Crystal, Symmetry, Case, Theory, Result
La2Ga2O2Se3S, "Pmc21, #26", -, HSE06 hybrid DFT, unit-cell edge length a 5.625 Å; lattice constant b 5.995 Å; c lattice constant 11.80 Å; ρ_calc 5.992 g/cm3; mean nearest-neighbour distance 2.198 Å
Sc2S, P-3m1, +2.4% uniaxial strain along [1-100], r2SCAN meta-GGA, unit-cell edge length a 3.600 Å; c lattice constant 5.711 Å; ρ_calc 3.208 g/cm3; mean nearest-neighbour distance 2.565 Å; shortest S nearest-neighbour distance 2.565 Å; longest S bond length in the first coordination shell 2.576 Å